La-Pd-Ga-Al compound La2Pd4Ga3Al3 (P6/mmm) by PET-OMat-S (machine-learned potential) => arithmetic mean of the Voigt and Reuss shear moduli 48.19 GPa, isotropic Young's modulus in the Voigt–Reuss–Hill (VRH) scheme 124.8 GPa, second-order elastic constant C11 157.0 GPa, second-order elastic constant C12 66.82 GPa, second-order elastic constant C13 71.03 GPa, second-order elastic constant C33 180.5 GPa
elpasolite K2NaYF6 by DFT (PBE) => arithmetic mean of the Voigt and Reuss shear moduli 18.42 GPa, isotropic Young's modulus in the Voigt–Reuss–Hill (VRH) scheme 47.08 GPa, second-order elastic constant C11 71.86 GPa, second-order elastic constant C12 17.08 GPa, second-order elastic constant C44 14.05 GPa
PdPtNi2 (P2/m) by EAM (force field) => arithmetic mean of the Voigt and Reuss shear moduli 56.98 GPa, isotropic Young's modulus in the Voigt–Reuss–Hill (VRH) scheme 155.9 GPa, isotropic Poisson ratio (VRH) 0.368, speed of sound (longitudinal, polycrystalline) 4.491 km s⁻¹, polycrystalline transverse sound velocity 2.050 km s⁻¹, θ_D from the mean sound velocity 293.9 K
cadmium mercury zinc telluride CdHgZnTe3 (P3m1) by PET-OMat-S+D3(BJ) (machine-learned potential) => arithmetic mean of the Voigt and Reuss shear moduli 14.11 GPa, isotropic Young's modulus in the Voigt–Reuss–Hill (VRH) scheme 38.00 GPa, second-order elastic constant C11 59.74 GPa, second-order elastic constant C12 33.78 GPa, second-order elastic constant C13 27.36 GPa, second-order elastic constant C33 74.94 GPa
Co-Cu-Al compound CoCuAl3 (P3m1) by PET-OMat-S (machine-learned potential) => arithmetic mean of the Voigt and Reuss shear moduli 76.54 GPa, isotropic Young's modulus in the Voigt–Reuss–Hill (VRH) scheme 189.2 GPa, second-order elastic constant C11 214.6 GPa, second-order elastic constant C12 79.16 GPa, second-order elastic constant C13 57.48 GPa, second-order elastic constant C33 259.8 GPa
BaLiTeF (P4/nmm) by PET-MAD-S 1.6+D3(BJ) (machine-learned potential) => arithmetic mean of the Voigt and Reuss shear moduli 25.63 GPa, isotropic Young's modulus in the Voigt–Reuss–Hill (VRH) scheme 63.36 GPa, second-order elastic constant C11 85.31 GPa, second-order elastic constant C12 14.56 GPa, second-order elastic constant C13 28.18 GPa, second-order elastic constant C33 51.95 GPa
Hf4S5TeSe2 (Cm) by PET-OMat-S (machine-learned potential) => arithmetic mean of the Voigt and Reuss shear moduli 25.62 GPa, isotropic Young's modulus in the Voigt–Reuss–Hill (VRH) scheme 63.80 GPa, isotropic Poisson ratio (VRH) 0.245, speed of sound (longitudinal, polycrystalline) 3.449 km s⁻¹, polycrystalline transverse sound velocity 2.004 km s⁻¹, θ_D from the mean sound velocity 225.9 K
WO3 (Pm-3m) by DFT (PBE) => arithmetic mean of the Voigt and Reuss shear moduli 125.9 GPa, isotropic Young's modulus in the Voigt–Reuss–Hill (VRH) scheme 319.8 GPa, second-order elastic constant C11 609.0 GPa, second-order elastic constant C12 43.80 GPa, second-order elastic constant C44 68.14 GPa
ZnSnN2 (Ima2) by PET-OMAD-S (machine-learned potential) => arithmetic mean of the Voigt and Reuss shear moduli 62.42 GPa, isotropic Young's modulus in the Voigt–Reuss–Hill (VRH) scheme 162.9 GPa, frequency of the highest optical mode at Γ in the computed cell 631.4 cm-1, energy difference ΔE with respect to the R3m ordered configuration -46.23 meV per atom
Zn4SSeTe2 (P3m1) by PET-OMat-S (machine-learned potential) => arithmetic mean of the Voigt and Reuss shear moduli 23.51 GPa, isotropic Young's modulus in the Voigt–Reuss–Hill (VRH) scheme 60.97 GPa, second-order elastic constant C11 82.09 GPa, second-order elastic constant C12 37.25 GPa, second-order elastic constant C13 27.65 GPa, second-order elastic constant C33 100.0 GPa
BaInO2I (Cmcm) by PBE+D4 => arithmetic mean of the Voigt and Reuss shear moduli 15.90 GPa, isotropic Young's modulus in the Voigt–Reuss–Hill (VRH) scheme 41.21 GPa, isotropic Poisson ratio (VRH) 0.296, speed of sound (longitudinal, polycrystalline) 3.236 km s⁻¹, polycrystalline transverse sound velocity 1.742 km s⁻¹
molybdenum iridium germanide MoIrGe2 (P21) by PET-OMAD-S (machine-learned potential) => arithmetic mean of the Voigt and Reuss shear moduli 73.65 GPa, isotropic Young's modulus in the Voigt–Reuss–Hill (VRH) scheme 194.8 GPa, isotropic Poisson ratio (VRH) 0.323, speed of sound (longitudinal, polycrystalline) 4.811 km s⁻¹, polycrystalline transverse sound velocity 2.461 km s⁻¹, θ_D from the mean sound velocity 334.4 K
WTaGe2Si2 (P4/mmm) by MACE-MPA-0 (machine-learned potential) => arithmetic mean of the Voigt and Reuss shear moduli 115.7 GPa, isotropic Young's modulus in the Voigt–Reuss–Hill (VRH) scheme 285.0 GPa, second-order elastic constant C11 308.4 GPa, second-order elastic constant C12 142.3 GPa, second-order elastic constant C13 82.18 GPa, second-order elastic constant C33 364.5 GPa
silver tantalum niobium oxide Ag2TaNbO6 (R-3) by MACE-MPA-0+D3(BJ) (machine-learned potential) => arithmetic mean of the Voigt and Reuss shear moduli 68.94 GPa, isotropic Young's modulus in the Voigt–Reuss–Hill (VRH) scheme 183.4 GPa, second-order elastic constant C11 288.7 GPa, second-order elastic constant C12 120.9 GPa, second-order elastic constant C13 136.3 GPa, second-order elastic constant C33 258.3 GPa
lithium lutetium aluminum telluride LiLu4AlTe8 (F-43m) by MACE-MPA-0 (machine-learned potential) => arithmetic mean of the Voigt and Reuss shear moduli 13.02 GPa, isotropic Young's modulus in the Voigt–Reuss–Hill (VRH) scheme 34.40 GPa, second-order elastic constant C11 46.15 GPa, second-order elastic constant C12 25.09 GPa, second-order elastic constant C44 15.00 GPa
thallium lithium tin sulfide Tl2Li2SnS4 (Ibam) by MACE-MPA-0 (machine-learned potential) => arithmetic mean of the Voigt and Reuss shear moduli 10.28 GPa, isotropic Young's modulus in the Voigt–Reuss–Hill (VRH) scheme 26.68 GPa, isotropic Poisson ratio (VRH) 0.297, speed of sound (longitudinal, polycrystalline) 2.699 km s⁻¹, polycrystalline transverse sound velocity 1.450 km s⁻¹, θ_D from the mean sound velocity 164.3 K
ordered Sn0.3Si0.7 (R3m) by DFT (PBEsol) => arithmetic mean of the Voigt and Reuss shear moduli 41.19 GPa, isotropic Young's modulus in the Voigt–Reuss–Hill (VRH) scheme 103.3 GPa, second-order elastic constant C11 125.2 GPa, second-order elastic constant C12 44.13 GPa, second-order elastic constant C13 35.97 GPa, second-order elastic constant C33 148.7 GPa
ordered AlP0.375As0.625 (Pm) by GFN1-xTB (tight binding) => arithmetic mean of the Voigt and Reuss shear moduli 31.48 GPa, isotropic Young's modulus in the Voigt–Reuss–Hill (VRH) scheme 81.91 GPa, isotropic Poisson ratio (VRH) 0.301, empirical Vickers hardness estimate 4.754 GPa, speed of sound (longitudinal, polycrystalline) 5.789 km s⁻¹, polycrystalline transverse sound velocity 3.090 km s⁻¹
face-centered cubic Ag by PET-OMat-S (machine-learned potential) => arithmetic mean of the Voigt and Reuss shear moduli 21.85 GPa, isotropic Young's modulus in the Voigt–Reuss–Hill (VRH) scheme 60.52 GPa, second-order elastic constant C11 102.5 GPa, second-order elastic constant C12 79.89 GPa, second-order elastic constant C44 33.95 GPa; vs experiment: shear modulus = 29 GPa (polycrystal, cast block, average over directions, torsion), Young's modulus = 75 GPa (annealed), C11 = 124 GPa (single crystal, 300 K), C12 = 93 GPa (single crystal, 300 K), C44 = 46.1 GPa (fcc, 298 K)
GaAl2As2P (P3m1) by DFT (PBEsol) => arithmetic mean of the Voigt and Reuss shear moduli 42.84 GPa, isotropic Young's modulus in the Voigt–Reuss–Hill (VRH) scheme 108.2 GPa, second-order elastic constant C11 141.7 GPa, second-order elastic constant C12 48.07 GPa, second-order elastic constant C13 38.87 GPa
tantalum indium boride TaInB4 (Pmmm) by MACE-MPA-0 (machine-learned potential) => arithmetic mean of the Voigt and Reuss shear moduli 68.20 GPa, isotropic Young's modulus in the Voigt–Reuss–Hill (VRH) scheme 184.1 GPa
ordered In0.75Ga0.25P (P-43m) by DFT (PBEsol) => arithmetic mean of the Voigt and Reuss shear moduli 35.90 GPa, isotropic Young's modulus in the Voigt–Reuss–Hill (VRH) scheme 92.05 GPa, second-order elastic constant C11 102.1 GPa, second-order elastic constant C12 54.52 GPa, second-order elastic constant C44 47.31 GPa
Ge11Sn (P3m1) by MACE-MPA-0 (machine-learned potential) => arithmetic mean of the Voigt and Reuss shear moduli 36.50 GPa, isotropic Young's modulus in the Voigt–Reuss–Hill (VRH) scheme 93.15 GPa, second-order elastic constant C11 123.2 GPa, second-order elastic constant C12 44.68 GPa, second-order elastic constant C13 38.82 GPa, second-order elastic constant C33 133.0 GPa
TiCoZn2 (P4/mmm) by SevenNet-0 (machine-learned potential) => arithmetic mean of the Voigt and Reuss shear moduli 46.34 GPa, isotropic Young's modulus in the Voigt–Reuss–Hill (VRH) scheme 125.4 GPa, second-order elastic constant C11 165.6 GPa, second-order elastic constant C12 127.6 GPa, second-order elastic constant C13 133.5 GPa, second-order elastic constant C33 163.6 GPa
La2GaAlO6 (P4/mmm) by MACE-MPA-0 (machine-learned potential) => arithmetic mean of the Voigt and Reuss shear moduli 108.5 GPa, isotropic Young's modulus in the Voigt–Reuss–Hill (VRH) scheme 274.8 GPa, second-order elastic constant C11 323.1 GPa, second-order elastic constant C12 132.7 GPa, second-order elastic constant C13 133.2 GPa, second-order elastic constant C33 321.1 GPa
open-framework Si (Si24) (Cmcm) by RPBE (remark: doubtful) => arithmetic mean of the Voigt and Reuss shear moduli 47.40 GPa, isotropic Young's modulus in the Voigt–Reuss–Hill (VRH) scheme 117.2 GPa, isotropic Poisson ratio (VRH) 0.236, empirical Vickers hardness estimate 7.158 GPa, speed of sound (longitudinal, polycrystalline) 8.131 km s⁻¹, polycrystalline transverse sound velocity 4.779 km s⁻¹; vs experiment: Si (Fd-3m): Young's modulus = 165 GPa (bulk), transverse speed of sound = 5.84 km/s; Si (cubic, Fd-3m): Knoop hardness = 1150 kgf/mm² (298 K); Si (diamond cubic, Fd-3m): Poisson's ratio = 0.28 (300 K, (100) orientation); Si (diamond structure, Fd-3m): longitudinal speed of sound = 8433 m/s; Si (phase not stated): shear modulus = 66.5 GPa (isotropic average)
gallium yttrium nitride Ga3YN4 (P-43m) by PET-MAD-S 1.6 (machine-learned potential) => arithmetic mean of the Voigt and Reuss shear moduli 64.90 GPa, isotropic Young's modulus in the Voigt–Reuss–Hill (VRH) scheme 171.3 GPa, second-order elastic constant C11 214.5 GPa, second-order elastic constant C12 130.9 GPa, second-order elastic constant C44 87.13 GPa, isotropic Poisson ratio (VRH) 0.320
lanthanum scandium oxide La5ScO9 (R3) by MACE-MPA-0 (machine-learned potential) => arithmetic mean of the Voigt and Reuss shear moduli 29.45 GPa, isotropic Young's modulus in the Voigt–Reuss–Hill (VRH) scheme 79.06 GPa, second-order elastic constant C11 155.9 GPa, second-order elastic constant C12 88.30 GPa, second-order elastic constant C13 49.58 GPa, second-order elastic constant C33 100.5 GPa
CaLaRu2O6 (Fm-3m) by SevenNet-l3i5 (machine-learned potential) => arithmetic mean of the Voigt and Reuss shear moduli 46.05 GPa, isotropic Young's modulus in the Voigt–Reuss–Hill (VRH) scheme 126.5 GPa, second-order elastic constant C11 253.9 GPa, second-order elastic constant C12 122.8 GPa, second-order elastic constant C44 36.24 GPa, isotropic Poisson ratio (VRH) 0.373
L12 Fe3Pt (Pm-3m) by DFT-LDA (remark: doubtful: the run may have ended in a false, metastable or unconverged electronic or spin state) => arithmetic mean of the Voigt and Reuss shear moduli 102.4 GPa, isotropic Young's modulus in the Voigt–Reuss–Hill (VRH) scheme 153.8 GPa, second-order elastic constant C11 122.0 GPa, second-order elastic constant C12 -9.67 GPa, second-order elastic constant C44 137.8 GPa, isotropic Poisson ratio (VRH) -0.249
Al4PAs2Sb (P3m1), on the lattice of Ga4PAs2Sb by r2SCAN meta-GGA => arithmetic mean of the Voigt and Reuss shear moduli 41.35 GPa, isotropic Young's modulus in the Voigt–Reuss–Hill (VRH) scheme 104.8 GPa, second-order elastic constant C11 135.3 GPa, second-order elastic constant C12 49.83 GPa, second-order elastic constant C13 36.01 GPa
titanium germanide TiGe (P63/mmc) by PET-MAD-S 1.6 (machine-learned potential) => arithmetic mean of the Voigt and Reuss shear moduli 31.38 GPa, isotropic Young's modulus in the Voigt–Reuss–Hill (VRH) scheme 82.92 GPa, isotropic Poisson ratio (VRH) 0.321